Computed values

Compound	Space group	Case	Theory	Remark	Result
t-phase Hf$_{0.75}$Zr$_{0.25}$O$_{2}$ (space group P42/nmc) with 6.25 cation% Ti	-	zero external stress, random alloy modelled by one Hf$_{23}$Zr$_{7}$Ti$_{2}$O$_{64}$ SQS	DFT (r2SCAN)	the same calculation in r2SCAN+rVV10 missed its lab check; the tetragonal cell is distorted, and is tetragonal only on average; the cell is held, and may deform if free; linear only in small fields	one third of the trace of the static dielectric tensor at fixed strain 58.6; minimum principal static dielectric constant (clamped, constant strain) 18.8; intermediate principal component of the static permittivity tensor (clamped) 65.4; largest eigenvalue of the static dielectric tensor at fixed strain 91.7
HfO$_{2}$/SiO$_{2}$/(110) Si heterostructure	-	Si atom (bonded to 4 O at 1.58 to 1.68 Å; 2.8 Å from the defect's centre; 1.5 Å into the amorphous SiO2 from the SiO2/HfO2 interface nearest the channel's upper face) at an O vacancy (charge +2; 0.6 Å into the amorphous SiO2 from the SiO2/HfO2 interface nearest the channel's upper face) in a stack	r2SCAN ΔSCF on HSE06 geometries	atoms' shifts narrowly missed their lab check; one small model of the interface; includes a wider rearrangement of the stack; the frozen core made Si's shifts 12% too large in test molecules; includes this model's interface dipole	Si 2p core-level shift relative to the mean binding energy inside defect-free Si 4.70 eV
gas-phase Cr(C$_{2}$H$_{4}$)(CO)$_{5}$ fragmentation yielding Cr(C$_{2}$H$_{4}$)(CO)$_{4}$ and CO	-	-	B2GP-PLYP-D3(BJ)//ωB97X-D3(BJ)	not checked against measurements	BDE(0 K) 1.62 eV
AsH3 adsorbed on amorphous HfO2 with 6.7 F per nm²	-	coverage 0.84 per nm², intact	HSE06-D3//r2SCAN+rVV10	not checked against measurements; one small patch, and a learned potential made the glass; the surface is metastable, as it has a lower form; a bond of the surface opens	E$_{ads}$ (negative for stable adsorption) -0.82 eV
ordered Ge$_{0.25}$Si$_{0.75}$	P-4m2, #115	silver replacing germanium (Ag$_{Ge}$), chemically ordered alloy	DD-RSH-CAM	this method missed its lab check on levels	PL band width W(300 K) for electron capture by the +1 state 0.18 eV
Si(100)-(2×1), with one H on each dimer atom	-	band of the skeletal bend at C bonded to two C and O (mixed with the skeletal bend at Ir bonded to four O and Si; the 4th highest in wavenumber of 4 such; 2 modes per cell) at the reacting site after the step Si-H* + Ir(acac)3 → Si-Ir(acac)2* + Hacac, 1.2 nm² cell	rev-vdW-DF2	not checked against measurements; the product may have lower forms	absolute IR intensity A per cell (E-field perpendicular to the surface) 0.0 km/mol
bare Mo(110)	-	band of the C-H stretch of CH bonded to two C and two Mo (4 modes per cell) at the reacting site before the step C5H5* + H* → CpH (earlier: CpH dissociates at a bond to H), 1.1 nm² cell	DFT-PBEsol	not checked against measurements	absolute IR intensity A per cell (E-field perpendicular to the surface) 0.7 km/mol
a-SiO$_{2}$ with 4.1 F atoms/nm²	-	etch step (*O)SiF3 + COF2(g) → *OCOF + SiF4(g) (COF2 breaking the last Si-O back bond; once the site has reacted with 2 HF), at the Si atom initially coordinated to three F at 1.56, 1.57 and 1.57 Å and one O at 1.60 Å, breaking the 1.60 Å bond, 1.45 nm² supercell	HSE06-D3(BJ)//r2SCAN+rVV10	not checked against measurements; one patch of a glass that a learned potential made; one site of one small amorphous model; the surface is metastable, as it has a lower form	initial-state adsorption energy E$_{ad}$ (negative for binding) -0.31 eV; energy of the separated products relative to the separated reactants 0.23 eV; reaction energy E$_{rxn}$ (separated reactants to separated products, best of the sites sampled) -0.30 eV; reaction energy ΔE$_{r}$ (free reactants to adsorbed products, desorption excluded) -0.16 eV
Al(CH$_{3}$CH(CH$_{2}$)CH$_{3}$)F$_{2}$* → Al(CH$_{3}$CH(CH$_{2}$)CH$_{3}$)F* + F* on the Al-terminated Ni$_{2}$Al$_{3}$(10-11) surface	-	-	RPBE//rev-vdW-DF2	-	activation energy from the adsorbed reactant 0.68 eV; energy of the activated complex relative to the reactant in the gas phase -0.98 eV
CH$_{2}$CH$_{2}$OH* on Ru(0001) at an acac precoverage of 2.5 nm⁻²	-	1.59 nm² cell, acac: acetylacetonate	optB88-vdW//rev-vdW-DF2	the same calculation in rev-vdW-DF2 missed its lab check on clean surfaces; the clean surface's cell may differ in width	coverage-induced change in adsorption energy from the clean surface (positive if weaker) 0.20 eV
aqueous oxidation of the Si-Si bond of SiH3-SiH3 (a cluster model of silicon) by H2O2 with HCl	-	3 extra explicit water molecules, etchant 1 M with components pre-complexed, non-lowest alternative, concerted one-step oxidation	PBE0-D3(BJ)/SMD//B3LYP-D4	this method missed its lab check	largest free energy barrier at 25 °C measured from the reactants or any preceding minimum 124.0 kJ mol⁻¹
Al diffusion along the Σ13 (320)[001] symmetric tilt grain boundary in fcc Cu	-	-	DFT-PBEsol	the same calculation in r2SCAN missed its lab check	E$_{a}$ along [001], with any defect formation energy included 0.99 eV; E$_{a}$ along [2-30], with any defect formation energy included 1.61 eV; activation energy in the easiest direction minus the bulk value -1.00 eV; E$_{a}$,gb(min) − E$_{a}$,bulk + ΔE$_{seg}$ -1.24 eV
the reaction Ir(cod)(Cp)* → Ir(cyclo[CCHCHCHCH])(cod)* + H* on Ir(211) precovered with 7.7 O per nm²	-	1.82 nm² cell, cod: 1,5-cyclooctadiene	r2SCAN+rVV10//rev-vdW-DF2	the same calculation in rev-vdW-DF2 missed its lab check on clean surfaces' barriers; the barrier may be too low, as DFT didn't follow the whole path; any barrier to entering the layer is left out	energy of the activated complex relative to the reactant in the gas phase -1.85 eV
bare TiN(100)	-	N atom (in C2H6N; bonded to 2 C, and to Ti of the surface) of the adsorbed product of the step Sn(NMe2)4 → Sn(NMe2)3* + NMe2*, coverage 0.86 per nm²	PBEsol ΔSCF on r2SCAN+rVV10 geometries	not checked against measurements; the product may have lower forms; the hole is probably overscreened in this small cell	vacuum-referenced N 1s binding-energy shift (using the adsorbate-free surface work function) relative to N bonded to 2 C and Sn in gaseous Sn(NMe2)4 -2.61 eV
calcium-doped Zn$_{0.67}$Mg$_{0.33}$O, hexagonal BN-like polymorph with planarity enforced, 8.33% cation-site doping	-	zero external stress, random alloy modelled by one Zn$_{28}$Mg$_{16}$Ca$_{4}$O$_{48}$ SQS	HSE06 on r2SCAN+rVV10 geometries	not checked against measurements	total energy difference with respect to the wurtzite phase 54.9 meV per formula unit
Ge(100)-(2×1), with one H on each dimer atom	-	C atom (in C2H5Zn; bonded to 3 H and C) of the adsorbed product of the step Ge-H* + ZnEt2 → Ge-ZnEt* + C2H6, coverage 0.78 per nm²	r2SCAN on r2SCAN+rVV10 geometries	the product may have lower forms	Bader charge on C in the ground state 0.04 e; final-state Bader charge of C, including the core-hole charge -1.09 e; number of electrons gained by the adsorbate on core-hole formation from Bader analysis, which overestimates the charge transfer 0.23
single Au adatom on the Zn(0001) surface	-	-	DFT-PBEsol	the same calculation in r2SCAN+rVV10 missed its lab check on metal adatoms	atomic adsorption energy with respect to the isolated atom (negative means binding) -2.841 eV
a-In–Ga–Zn–O with cation ratio In:Ga:Zn = 10:1:1	-	In atom (with a share of the trapped electrons; neighbours O at 2.15, 2.16, 2.26 and 2.28 Å; nearest metal In at 3.10 Å; 4.09 Å from the defect) at interstitial H (charge -1; as a hydroxyl; nearest metals In at 2.7 Å, In at 2.8 Å, Zn at 2.9 Å, In at 3.2 Å and In at 3.3 Å)	LAK ΔSCF on r2SCAN geometries	not checked against measurements; a learned potential made the glass; it may ionize in a larger cell; metals trap two of the electrons, and in HSE06 such forms are almost never as stable as charge +1; without the cell's charged background, about 0.2 eV higher per unit of positive charge	indium 3d core-level binding energy minus its mean value in the film without defects -0.17 eV
O$_{4}$SiZr	I4$_{1}$/amd, #141	palladium replacing silicon (Pd$_{Si}$)	DFT (r2SCAN)	the spin is unsure	N$_{unpaired}$ (q = +2) 0.0; N$_{unpaired}$ (q = +1) 1; N$_{unpaired}$ (q = 0) 0.0; N$_{unpaired}$ (q = -1) 1; N$_{unpaired}$ (q = -2) 0.0; N$_{unpaired}$ (q = -3) 1
gas-phase oxidative addition MoHCp(CO)2 + HI → MoH2CpI(CO)2	-	-	PBE0-D3(BJ)//ωB97X-D3(BJ)	the same calculation in ωB97M-V missed its lab check on transition metals' reaction enthalpies	heat of reaction ΔH at 298 K -164.2 kJ mol⁻¹
F⁻-mediated aqueous cleavage, with NH$_{4}$⁺, of the Si-Si bond of SiHF-Si on a cage edge, in a ten-atom silicon cluster model capped with H mimicking a (100) face	-	3 additional explicit water molecules, 1 M preassociated etchant, alternative associative pathway, not the lowest path found	ωB97M-V/SMD//B3LYP-D4	this method missed its lab check; rough, as a constrained structure stands in for a saddle	largest free energy barrier at 25 °C measured from the reactants or any preceding minimum 60.3 kJ mol⁻¹
reaction TiF4(g) + 7/2 SiHCl3(g) + 4 H2(g) → TiSi2(s) + SiHF3(g) + 1/2 SiF2(g) + 21/2 HCl(g)	-	-	r2SCAN+rVV10//rev-vdW-DF2	this method missed its lab check, putting depositions too far uphill	E$_{elec}$(products) − E$_{elec}$(reactants) 8.20 eV; reaction free energy ΔG(T = 200 °C, p$_{i}$ = 1 bar for each gas) 5.82 eV; reaction free energy ΔG(T = 300 °C, p$_{i}$ = 1 bar for each gas) 5.33 eV; reaction free energy ΔG(T = 400 °C, p$_{i}$ = 1 bar for each gas) 4.85 eV
glassy GeO$_{2}$	-	reaction Ge-O + HCl → Ge-Cl + H-O of one molecule with one Ge-O bond, single typical site: bond length 1.74 Å, Ge under attack with 4 O neighbors, departing O with 2 Ge neighbors and a bond angle of 126°	PBE0-D3(BJ) on r2SCAN+rVV10 geometries	barely checked against measurements; a learned potential made the glass; probably about 0.2 eV too low, to judge by coupled cluster on molecules; the highest of 2 saddles; the attacked bond doesn't fully break	TS energy (relative to the isolated molecule and bare glass) 0.84 eV; energy barrier relative to the most stable pre-reaction complex at the bond 0.98 eV
4H-CSi	P6$_{3}$mc, #186	phosphorus–vacancy complex (P$_{Si}$–Va$_{Si}$), one Si(h) and one Si(k) site, total magnetic moment 2 μB in charge state +1 and 3 μB in charge state 0, metastable configuration for charge +1	DFT (r2SCAN)	the same atoms are lower as another defect; may be a broken-symmetry spin state; the spin is unsure; such values missed their lab check	PL band width W(0 K) for electron capture by the +1 state 0.32 eV